Simulation summary

Within DFT (PBE), MnFePtNi (space group Pmmm, No. 47) (uniaxial strain ε = +1.6% along [100]) is found to have a longest Mn bond length in the first coordination shell of 2.657 Å and a mean transverse strain ε_trans of -0.712 %.